Calculated properties

crystal	symmetry	system	functional	remark	activation energy for Rh-vacancy-mediated diffusion at equilibrium under Rh-rich conditions, referenced to the most stable site [eV]	equilibrium E<sub>a</sub> for Rh-vacancy-assisted diffusion from the ground-state site, Al-rich [eV]
AlRh	Pm-3m, #221	Fe in solid solution, chemical-potential range limited by precipitation of the pure elements or by vacancies forming spontaneously, without other compounds as competing phases	DFT-r2SCAN	this method missed its lab check; this route is in doubt	7.25	3.51